TaPmBr8 (#13) by r²SCAN+rVV10 -> formation energy -1.46 eV/atom
Sc4C2OCl2 (#186) by r2SCAN -> formation energy -1.87 eV/atom
Ba3RhSe5 (P63/mcm) by r2SCAN -> formation energy -1.64 eV/atom
V3CrO6 (#1) by r²SCAN+U -> formation energy -2.48 eV/atom
Na9Fe4Mo5O28P (#160) by r²SCAN+U -> formation energy -2.06 eV/atom
InB (P-1) by r2SCAN -> formation energy 0.04 eV/atom
Cu2Bi2Se5 (#12) by r²SCAN+rVV10 -> formation energy -0.23 eV/atom
Fe7Ge (#12) by r²SCAN+rVV10 -> formation energy -0.07 eV/atom
AgZn2InSe4 (P-3m1) by r²SCAN+rVV10 -> formation energy -0.63 eV/atom
cobalt diphosphide (#14) by r2SCAN -> formation energy -0.45 eV/atom
NdY2ZrCr6Mn2Al6C6 (Cm) by r2SCAN -> formation energy -0.34 eV/atom
Mo2NiO6 (#60) by r²SCAN+U -> formation energy -1.78 eV/atom